Calculated properties

Crystal & Case & Functional & Remark & Result \\
\hline
aqueous-phase reaction of HF with SiHF2-SiH3 (Si cluster model) that breaks the Si-Si bond & 1 M etchant, 3 more waters treated explicitly, associative channel & ωB97M-V/C-PCM//B3LYP-D4 & this method missed its lab check & Gibbs energy barrier at 25 °C (largest rise from the reactants or any minimum reached first) 88.5 kJ/mol; log10 of the Eyring rate per bond in s⁻¹ (25 °C, 1 mol/L of etchant) -2.7 \\
silicon–chlorine bond scission in SiCl2(OH)-Cl on reaction with OH⁻ under aqueous conditions & 1 M etchant, 3 more waters treated explicitly, associative channel & PBE0-D3(BJ)/SMD//B3LYP-D4 & this method missed its lab check & Gibbs energy barrier at 25 °C (largest rise from the reactants or any minimum reached first) 72.4 kJ/mol; log10 of the Eyring rate per bond in s⁻¹ (25 °C, 1 mol/L of etchant) 0.1 \\
the aqueous cleavage of the Si-N bond of Si(NH2)(OH)2-NH2 (a cluster model of silicon nitride) by OH⁻ & 3 further explicit waters, etchant at 1 mol/L, associative path & LC-ωPBE-D3(BJ)/SMD//B3LYP-D4 & this method missed its lab check; ωB97M-V's Si-N barriers are far below those from measured etch rates & Gibbs energy barrier at 25 °C (largest rise from the reactants or any minimum reached first) 54.3 kJ/mol; log10 of the Eyring rate per bond in s⁻¹ (25 °C, 1 mol/L of etchant) 3.3 \\
the aqueous cleavage of the Si-N bond of Si(NH2)2F-NHSiH3 (a cluster model of silicon nitride) by HF2⁻ & 4 further explicit waters, etchant at 1 mol/L, associative path & ωB97M-V/C-PCM//B3LYP-D4 & this method missed its lab check; probably overstates the barrier, as another protonated group would leave first; another path, with a much lower barrier, may be taken instead; ωB97M-V's Si-N barriers are far below those from measured etch rates & Gibbs energy barrier at 25 °C (largest rise from the reactants or any minimum reached first) 44.3 kJ/mol; log10 of the Eyring rate per bond in s⁻¹ (25 °C, 1 mol/L of etchant) 5.0 \\
P–O bond rupture on acid hydrolysis of PH(O)(OCH2CH3)-OCH2CH3 with H3O⁺ in aqueous medium & 3 added explicit waters, c(etchant) = 1 mol/L, direct no-adduct path instead of the lowest path located & PBE0-D3(BJ)/SMD//B3LYP-D4 & this method missed its lab check; a structure keeps a stray imaginary mode; probably too high, as the hydronium must stay beside the bond & Gibbs energy barrier at 25 °C (largest rise from the reactants or any minimum reached first) 124.8 kJ/mol \\
aqueous oxidation of the Si-C bond of Si(OSiH3)3-CH3 (a cluster model of a low-k organosilicate) by HO2⁻ & 3 additional explicit water molecules, 1 M etchant, stepwise oxidation & r2SCAN-D4/SMD//B3LYP-D4 & this method missed its lab check & Gibbs energy barrier at 25 °C (largest rise from the reactants or any minimum reached first) 60.0 kJ/mol; log10 of the Eyring rate per bond in s⁻¹ (25 °C, 1 mol/L of etchant) 2.3 \\
Si-Si bond-breaking attack of HF2⁻(aq) on the Si(SiH3)F2-SiH3 cluster model of silicon & 1 M etchant, 3 more waters treated explicitly, associative channel & r2SCAN-D4/SMD//B3LYP-D4 & this method missed its lab check & Gibbs energy barrier at 25 °C (largest rise from the reactants or any minimum reached first) 59.0 kJ/mol; log10 of the Eyring rate per bond in s⁻¹ (25 °C, 1 mol/L of etchant) 2.5 \\
wet-etch reaction in which OH⁻(aq) breaks the Si-Si bond of silicon native oxide modeled as a SiH(OSiH3)2-SiH3 cluster & 1 M etchant, 3 more waters treated explicitly, associative channel & ωB97M-V/SMD//B3LYP-D4 & this method missed its lab check; rough, as its top isn't a saddle & Gibbs energy barrier at 25 °C (largest rise from the reactants or any minimum reached first) 41.5 kJ/mol; log10 of the Eyring rate per bond in s⁻¹ (25 °C, 1 mol/L of etchant) 5.5 \\
oxidative reaction of CH3C(O)OOH with the Ge–Ge linkage of Ge(GeH3)F2–GeH3 (a molecular model of germanium) in aqueous medium & 3 additional explicit water molecules, 1 M etchant, single-step oxidation, alternative to the lowest pathway found & ωB97M-V/C-PCM//B3LYP-D4 & this method missed its lab check; ωB97M-V's barriers for Ge and SiGe are far above those from measured etch rates & Gibbs energy barrier at 25 °C (largest rise from the reactants or any minimum reached first) 123.5 kJ/mol \\
aqueous-phase reaction of H2O with Si(OH)3-SiH2OH (Si cluster model) that breaks the Si-Si bond & extra explicit H2O: 3, medium: pure water, path: associative, not the lowest found & PBE0-D3(BJ)/SMD//B3LYP-D4 & this method missed its lab check & Gibbs energy barrier at 25 °C (largest rise from the reactants or any minimum reached first) 107.6 kJ/mol \\
wet-etch reaction in which liquid water breaks the Ge-Ge bond of germanium modeled as a GeH2F-GeH3 cluster & model with 3 extra explicit waters, reacting associatively in pure water & r2SCAN-D4/SMD//B3LYP-D4 & this method missed its lab check; ωB97M-V's barriers for Ge and SiGe are far above those from measured etch rates & Gibbs energy barrier at 25 °C (largest rise from the reactants or any minimum reached first) 139.9 kJ/mol; log10 of the Eyring rate per bond in s⁻¹ (25 °C, in pure water) -11.7 \\
the aqueous cleavage of the Ga-N bond of [Ga(OH)3-NH2]⁻ (a cluster model of GaN in an alkali) by OH⁻ & 3 further explicit waters, etchant at 1 mol/L, hydrolysis & LC-ωPBE-D3(BJ)/SMD//B3LYP-D4 & this method missed its lab check; continuum solvation is poor at so high a charge; the metal has fewer neighbors than in many solids, so may react far more easily than its film; the metal may hold too few waters; ωB97M-V's barriers on metals are below measured ones & Gibbs energy barrier at 25 °C (largest rise from the reactants or any minimum reached first) 23.3 kJ/mol; log10 of the Eyring rate per bond in s⁻¹ (25 °C, 1 mol/L of etchant) 8.7 \\
neutral aqueous hydrolysis of Zr(OH)2F–OZr(OH)3 (a cluster mimicking ZrO2) at the Zr–O bond & 3 extra explicit H2O, pure water, hydrolysis reaction & LC-ωPBE-D3(BJ)/SMD//B3LYP-D4 & this method missed its lab check; the metal has fewer neighbors than in many solids, so may react far more easily than its film; the metal may hold too few waters; ωB97M-V's barriers on metals are below measured ones; forms with a further bridge, which can be much lower, were left out & Gibbs energy barrier at 25 °C (largest rise from the reactants or any minimum reached first) 54.6 kJ/mol; log10 of the Eyring rate per bond in s⁻¹ (25 °C, in pure water) 3.2 \\
the aqueous cleavage of the Si-N bond of Si(NH2)2(OH)-NHSiH3 (a cluster model of silicon nitride) by water (helped by H3PO4) & 3 further explicit waters, etchant at 1 mol/L, associative path & ωB97M-V/SMD//B3LYP-D4 & this method missed its lab check; probably overstates the barrier, as another protonated group would leave first; ωB97M-V's Si-N barriers are far below those from measured etch rates & Gibbs energy barrier at 25 °C (largest rise from the reactants or any minimum reached first) 47.5 kJ/mol; log10 of the Eyring rate per bond in s⁻¹ (25 °C, 1 mol/L of etchant) 4.5 \\
the aqueous cleavage of the In-N bond of In(OH)F(H2O)-NHIn(OH)2(H2O) (a cluster model of InN) by acid hydrolysis with H3O⁺ & 3 further explicit waters, etchant at 1 mol/L, hydrolysis & ωB97M-V/SMD//B3LYP-D4 & this method missed its lab check; the metal has fewer neighbors than in many solids, so may react far more easily than its film; the metal may hold too few waters; ωB97M-V's barriers on metals are below measured ones; forms with a further bridge, which can be much lower, were left out & Gibbs energy barrier at 25 °C (largest rise from the reactants or any minimum reached first) 75.7 kJ/mol; log10 of the Eyring rate per bond in s⁻¹ (25 °C, 1 mol/L of etchant) -0.5 \\
the aqueous cleavage of the Ge-O bond of Ge(OH)3-OSiH3 (a cluster model of SiGe's oxide) by OH⁻ & 3 further explicit waters, etchant at 1 mol/L, an alternative to the lowest path found, associative path & PBE0-D3(BJ)/SMD//B3LYP-D4 & this method missed its lab check & Gibbs energy barrier at 25 °C (largest rise from the reactants or any minimum reached first) 37.7 kJ/mol \\
the aqueous cleavage of the Si-O bond of Si(OH)2-O in the ring Si(OH)2O(SiH2O)2 (a cluster model of strained SiO2) by OH⁻ & 3 further explicit waters, etchant at 1 mol/L, associative path & ωB97M-V/C-PCM//B3LYP-D4 & this method missed its lab check & Gibbs energy barrier at 25 °C (largest rise from the reactants or any minimum reached first) 54.9 kJ/mol; log10 of the Eyring rate per bond in s⁻¹ (25 °C, 1 mol/L of etchant) 3.2 \\
acid hydrolysis of the Si–N bond in the silicon nitride cluster model Si(NH2)F2-NH2 by H3O⁺ in aqueous solution & 3 extra explicit H2O, [etchant] = 1 M, associative alternative to the lowest pathway found & PBE0-D3(BJ)/SMD//B3LYP-D4 & this method missed its lab check; rough, as a constrained structure stands in for a saddle; ωB97M-V's Si-N barriers are far below those from measured etch rates & Gibbs energy barrier at 25 °C (largest rise from the reactants or any minimum reached first) 66.8 kJ/mol \\
aqueous cleavage of the Hf-N bond of Hf(NH2)3-NHHf(NH2)3 (a cluster model of a nitrogen-rich nitride of Hf) by F⁻ & 3 additional explicit H₂O, etchant at 1 mol L⁻¹, path starting with binding of the new group at the metal center & r2SCAN-D4/SMD//B3LYP-D4 & this method missed its lab check; the metal has fewer neighbors than in many solids, so may react far more easily than its film; the metal may hold too few waters; ωB97M-V's barriers on metals are below measured ones; forms with a further bridge, which can be much lower, were left out & Gibbs energy barrier at 25 °C (largest rise from the reactants or any minimum reached first) 33.7 kJ/mol; log10 of the Eyring rate per bond in s⁻¹ (25 °C, 1 mol/L of etchant) 6.9 \\
the aqueous cleavage of the Si-F bond of Si(OSiH3)2(OH)-F (a cluster model of fluorinated SiO2) by water (helped by HF) & 3 further explicit waters, etchant at 1 mol/L, associative path & ωB97M-V/SMD//B3LYP-D4 & this method missed its lab check & Gibbs energy barrier at 25 °C (largest rise from the reactants or any minimum reached first) 75.7 kJ/mol; log10 of the Eyring rate per bond in s⁻¹ (25 °C, 1 mol/L of etchant) -0.5; log10 of the second-order Eyring rate constant per bond in L mol⁻¹ s⁻¹ (25 °C, dilute limit) -0.5 \\
Si-N cleavage reaction in silicon nitride wet etching by aqueous OH⁻ (model cluster Si(NH2)2F-NHSiH3) & no further explicit waters, etchant at 1 mol/L, associative path & LC-ωPBE-D3(BJ)/SMD//B3LYP-D4 & this method missed its lab check; with so few waters the separated reactants lie too high, so the etchant seems too reactive; ωB97M-V's Si-N barriers are far below those from measured etch rates & Gibbs energy barrier at 25 °C (largest rise from the reactants or any minimum reached first) 77.8 kJ/mol; log10 of the Eyring rate per bond in s⁻¹ (25 °C, 1 mol/L of etchant) -0.8 \\
the aqueous cleavage of the Al-N bond of Al(OH)2(H2O)-NHAl(OH)2(H2O) (a cluster model of AlN) by HF & 3 further explicit waters, etchant at 1 mol/L, a path on which the metal first binds the new group & ωB97M-V/SMD//B3LYP-D4 & this method missed its lab check; the metal has fewer neighbors than in many solids, so may react far more easily than its film; the metal may hold too few waters; ωB97M-V's barriers on metals are below measured ones; forms with a further bridge, which can be much lower, were left out & Gibbs energy barrier at 25 °C (largest rise from the reactants or any minimum reached first) 45.8 kJ/mol; log10 of the Eyring rate per bond in s⁻¹ (25 °C, 1 mol/L of etchant) 4.8 \\
the aqueous oxidation of the Ga-As bond of Ga(OH)2(H2O)-AsH2 (a cluster model of GaAs) by H2O2 & no further explicit waters, etchant at 1 mol/L, an alternative to the lowest path found, multistep oxidation & PBE0-D3(BJ)/SMD//B3LYP-D4 & this method missed its lab check; the metal has fewer neighbors than in many solids, so may react far more easily than its film; the metal may hold too few waters; ωB97M-V's barriers on metals are below measured ones & Gibbs energy barrier at 25 °C (largest rise from the reactants or any minimum reached first) 98.9 kJ/mol \\
aqueous cleavage of the Si-Si bond of SiH-Si at a corner of a ten-atom cage cut from silicon and capped with H, as on a (111) face (a cluster model of silicon) by F⁻ & 1 M etchant, 3 more waters treated explicitly, associative channel & r2SCAN-D4/SMD//B3LYP-D4 & this method missed its lab check & Gibbs energy barrier at 25 °C (largest rise from the reactants or any minimum reached first) 110.3 kJ/mol; log10 of the Eyring rate per bond in s⁻¹ (25 °C, 1 mol/L of etchant) -6.5 \\
the aqueous cleavage of the Si-N bond of Si(NH2)2-NH in the ring Si(NH2)2NH(SiH2NH) (a cluster model of silicon nitride) by acid hydrolysis with H3O⁺ & 3 further explicit waters, etchant at 1 mol/L, an alternative to the lowest path found, associative path & ωB97M-V/SMD//B3LYP-D4 & this method missed its lab check; ωB97M-V's Si-N barriers are far below those from measured etch rates & Gibbs energy barrier at 25 °C (largest rise from the reactants or any minimum reached first) 24.4 kJ/mol \\
neutral aqueous hydrolysis of Si(OH)3–OSiH3 (a cluster mimicking SiO2) at the Si–O bond & 1 further explicit water, in pure water, associative path & r2SCAN-D4/SMD//B3LYP-D4 & this method missed its lab check & Gibbs energy barrier at 25 °C (largest rise from the reactants or any minimum reached first) 100.1 kJ/mol; log10 of the Eyring rate per bond in s⁻¹ (25 °C, in pure water) -4.7 \\
reaction of Si(SiH3)(OH)2-SiH3 (a silicon cluster model) with H3O⁺ in water that hydrolyzes the Si–Si bond & 3 extra explicit H2O, [etchant] = 1 M, associative alternative to the lowest pathway found & DLPNO-CCSD(T)/CBS//B3LYP-D4 plus ωB97M-V/SMD solvation & this method missed its lab check; probably too high, as the hydronium must stay beside the bond & Gibbs energy barrier at 25 °C (largest rise from the reactants or any minimum reached first) 161.0 kJ/mol \\
the aqueous oxidation of the Si-Ge bond of SiH2(GeH3)-GeH3 (a cluster model of SiGe) by H2SO5 & 3 further explicit waters, etchant at 1 mol/L, its parts already together, one-step oxidation & ωB97M-V/C-PCM//B3LYP-D4 & this method missed its lab check; ωB97M-V's barriers for Ge and SiGe are far above those from measured etch rates & Gibbs energy barrier at 25 °C (largest rise from the reactants or any minimum reached first) 149.3 kJ/mol; log10 of the Eyring rate per bond in s⁻¹ (25 °C, 1 mol/L of preassociated etchant) -13.4 \\
Al-O bond-breaking reaction in aqueous etching of Al silicate by the Cl⁻ ion (cluster model Al(OH)2(H2O)-OSi(OH)3) & 3 additional explicit H₂O, etchant at 1 mol L⁻¹, path starting with binding of the new group at the metal center & PBE0-D3(BJ)/SMD//B3LYP-D4 & this method missed its lab check; the metal has fewer neighbors than in many solids, so may react far more easily than its film; the metal may hold too few waters; ωB97M-V's barriers on metals are below measured ones; forms with a further bridge, which can be much lower, were left out & Gibbs energy barrier at 25 °C (largest rise from the reactants or any minimum reached first) 61.4 kJ/mol; log10 of the Eyring rate per bond in s⁻¹ (25 °C, 1 mol/L of etchant) 2.0 \\
the aqueous cleavage of the Si-N bond of Si(OH)3-NHSiH3 (a cluster model of silicon nitride) by water & 3 further explicit waters, in pure water, associative path & r2SCAN-D4/SMD//B3LYP-D4 & this method missed its lab check; ωB97M-V's Si-N barriers are far below those from measured etch rates & Gibbs energy barrier at 25 °C (largest rise from the reactants or any minimum reached first) 73.3 kJ/mol; log10 of the Eyring rate per bond in s⁻¹ (25 °C, in pure water) 0.0 \\
SiH2(SiH3)-H + H2O2 reaction (aqueous Si-H oxidation, cluster model of Si) & concerted oxidation with 3 additional explicit waters, etchant concentration 1 mol L⁻¹ & LC-ωPBE-D3(BJ)/SMD//B3LYP-D4 & this method missed its lab check & Gibbs energy barrier at 25 °C (largest rise from the reactants or any minimum reached first) 164.0 kJ/mol; log10 of the Eyring rate per bond in s⁻¹ (25 °C, 1 mol/L of etchant) -15.9 \\
HF-induced Si–O scission of Si(NH2)3-OSiH3 (SiON cluster model) in water & 1 M etchant, 3 more waters treated explicitly, associative channel & DLPNO-CCSD(T)/CBS//B3LYP-D4 plus ωB97M-V/SMD solvation & this method missed its lab check; probably overstates the barrier, as another protonated group would leave first & Gibbs energy barrier at 25 °C (largest rise from the reactants or any minimum reached first, even off the path) 82.1 kJ/mol; log10 of the Eyring rate per bond in s⁻¹ (25 °C, 1 mol/L of etchant) -1.6 \\